DFT results

A N-on-Al antisite defect in wurtzite aluminum nitride [P63mc, no. 186] (overall spin moment 1 μB when the defect charge is -3, 0 μB when it is -4, metastable arrangement when it is -3) was studied in DD-r²SCAN + one-dimensional multiphonon theory with HSE06 coupling (remark: an unsure charge correction; one vibration describes it poorly; other routes probably dominate; the repulsion is overstated; such values missed their lab check badly, and real capture can be far faster), where its σn (direct multiphonon, 300 K, q = -3) equals 2.3e-22 cm². D019 Mg3Sn was studied in r2SCAN meta-GGA, where its lattice parameter a equals 6.290 Å and its length of lattice vector c equals 5.177 Å. Within LAK on r²SCAN geometries, an In atom (neighbours O at 2.03, 2.06, 2.14 and 2.17 Å; nearest metal In at 3.16 Å; 2.7 Å from the defect) at an O vacancy (charge +1; the missing O was bonded to 2 In, 1 Ga and 1 Zn; nearest metals Ga at 2.0 Å, Zn at 2.5 Å, In at 2.7 Å, In at 3.1 Å and In at 3.6 Å) in amorphous 3:2:1 indium-gallium-zinc oxide (remark: a learned potential made the glass; it may ionize in a larger cell; this form is never the stable one in HSE06) is found to have a site-projected s spin magnetisation (PAW sphere) of 0.004 electrons, a p-electron spin moment of the atom within its PAW sphere of 0.002 electrons and a d spin density integrated over the atom's PAW sphere of 0.003 electrons. The band of the bend of OH bonded to two Hf (the higher in wavenumber of 2 such; 2 modes per cell) at the reacting site before the step O-H* + WF6 → O-WF5* + HF on hydroxylated monoclinic HfO2(-111) with terminal and bridging OH densities of 2.3 and 2.3 nm⁻² respectively (simulation cell of 1.3 nm²) was studied in r²SCAN+rVV10 (remark: such values missed their lab check in r2SCAN+rVV10), where its mean harmonic wavenumber weighted by IR intensity equals 1084 1/cm and its harmonic frequency with H replaced by D equals 786 1/cm. Within ωB97M-V/C-PCM//B3LYP-D4 with no outer waters, the aqueous equilibrium [SnF3(OH)3]²⁻ + HF ⇌ [SnF4(OH)2]²⁻ + H2O (remark: not checked against measurements, and ωB97M-V/SMD's mean absolute error on binding constants is 8.1 log units) is found to have a base-10 logarithm of the equilibrium constant at 25 °C of 10.0. an isolated F⁰–Te⁰ atom pair (lowest potential curve found, separated-atom asymptote set to zero) was studied in scalar-relativistic LDA (remark: not checked against measurements), where its E_int at R = 0.5 Å equals 916.9 eV, its E_int at R = 0.6 Å equals 516.1 eV, its E_int at R = 0.7 Å equals 309.5 eV, its E_int at R = 0.8 Å equals 193.7 eV, its E_int at R = 0.9 Å equals 120.9 eV and its E_int at R = 1 Å equals 71.98 eV. A Zn atom (bonded to 4 O; 3.98 Å from the defect) at interstitial H (charge +1; as a hydroxyl; nearest metals In at 2.3 Å, Zn at 2.4 Å, Zn at 2.4 Å, Ga at 2.7 Å and In at 2.8 Å) in amorphous InGaZnO4 generated with a cooling rate of 3 K/ps was studied in r2SCAN meta-GGA (remark: such values missed their lab check; a learned potential made the glass; includes a lasting rearrangement of the glass), where its ⁶⁷Zn quadrupolar coupling constant C_Q equals 13.1 MHz and its quadrupolar asymmetry equals 0.46. The reaction Hf(NO3)4 → HfN4O12* (with its ring open) at a full inhibitor layer of acetic acid (bound by AcOH → C2H3O2* + ½ H2; 6.7 per nm²) on clean Cu(111) (1.48 nm² slab cell, gas phase at 10 Pa) was studied in transition-state theory on optB88-vdW//r²SCAN+rVV10 (remark: not checked against measurements; an unconfirmed saddle; the inhibitors move aside, over an unknown barrier; the product can fall back, so it assumes a further step that takes 1 s; with estimated vibrations), where its log10 of the net rate per site in s⁻¹ at 150 °C, ignoring competing reactions equals -4.6, its log10 of the net rate per site in s⁻¹ at 250 °C, ignoring competing reactions equals -4.4 and its log10 of the net rate per site in s⁻¹ at 350 °C, ignoring competing reactions equals -5.7. Within r²SCAN-D4//ωB97X-D3(BJ), gaseous BMe3(NCMe) (name: (acetonitrile)trimethylboron) (remark: not checked against measurements) is found to have a vertical ionisation energy (VIE) of 8.88 eV, an AIE of 7.85 eV, an adiabatic electron affinity of 0.39 eV and a vertical detachment energy of the anion of 1.65 eV. the Ni vacancy on Al-terminated D513 Ni2Al3(10-10) (unreconstructed, termination with the lowest surface energy) was studied in r2SCAN meta-GGA (remark: not checked against measurements; its lowest form is Al vacancy plus Al on Ni's site; a lower path may exist), where its attempt frequency ν0 (Vineyard) along [010] equals 170 THz and its magnitude of the imaginary phonon frequency at the diffusion saddle point, along [010] equals 2.3 THz. Within optB88-vdW//rev-vdW-DF2, AlF2I* → AlFI* + F* on Al/Ni-terminated NiAl(110) (remark: the same calculation in rev-vdW-DF2 missed its lab check; a bond is so stretched that an adsorbate may be little more than its pieces; the top lies below the separated reactants or products) is found to have an energy barrier for the surface reaction from the adsorbed initial state of 0.65 eV. Within r2SCAN meta-GGA, an O atom (bonded to 3 In and 1 Zn at 2.08 to 2.25 Å) in amorphous In-Ga-Zn oxide (In:Ga:Zn = 2:1:1) (defect-free, quenched sample 4) (remark: such values missed their lab check; a learned potential made the glass) is found to have a nuclear quadrupole coupling constant C_Q of ¹⁷O of -2.65 MHz and a quadrupolar asymmetry of 0.43. a Ga dangling bond (backed by two As and one O) near the interface of Al2O3 on cation-terminated In0.5Ga0.5As(001) (0.5 Å into the In0.5Ga0.5As from interface 1, the upper cation-terminated (001) face of In0.5Ga0.5As against Al2O3, total charge 0, reaction: Ga-H → bare Ga + H in a nearby bond) was studied in r²SCAN + transition-state theory with a kT/h prefactor (remark: one path at one site in one model; the bonds that change differ from those named; not checked against measurements), where its log10 kf (kf in s⁻¹, ZPE-corrected) at 125 °C equals -7.5 and its log10 kf (kf in s⁻¹, ZPE-corrected) at 400 °C equals 1.1. the (1 0 0) antiphase boundary with Al excess and displacement vector 1/2[1 -1 1] in CsCl-structured IrAl was studied in r2SCAN meta-GGA, where its excess volume per area (against the perfect crystal with as many atoms) equals -0.03 Å, its minimum Al–Al separation equals 2.68 Å, its smallest distance between an aluminum atom and any iridium atom equals 2.51 Å and its minimum Ir–Ir separation equals 2.99 Å. Within harmonic transition-state theory on rev-vdW-DF2, the reaction of adsorbed cyclo[CH2CH2CHCHCH2CHCHCH] with adsorbed O to adsorbed cyclo[CCH2CH2CHCHCH2CHCH] and OH on Rh(211) (remark: this method missed its lab check on barriers) is found to have a log₁₀(k1/s⁻¹), forward step, per site with θ = 1 for each adsorbed reactant, T = 200 °C of 2.3, a log₁₀(k1/s⁻¹), forward step, per site with θ = 1 for each adsorbed reactant, T = 300 °C of 4.1, a log₁₀(k1/s⁻¹), forward step, per site with θ = 1 for each adsorbed reactant, T = 400 °C of 5.4 and a log10 kb (s⁻¹ per site, unit coverages) at 300 °C of 0.3. Within ωB97M(2)//PBE0-D3(BJ), gaseous [W(NH2)5]2 (remark: a ground state's spin is unsure) is found to have a singlet–triplet gap, E(triplet) − E(singlet) of 0.6 kJ/mol.